Calculated properties

DFT (r2SCAN) predicts that PtGe on 6H-SiC(000-1) has a specific interfacial energy of 1.25 J/m2.
DFT (r2SCAN) gives Rh on top of SiGe(110) a specific interfacial energy of -4.07 J/m2.
DFT (r2SCAN) predicts that NbRh on AlGaN2(10-10) has a specific interfacial energy of 0.72 J/m2.
DFT (r2SCAN) predicts that TiAl2 on AlGaN2(000-1) has a specific interfacial energy of 0.01 J/m2.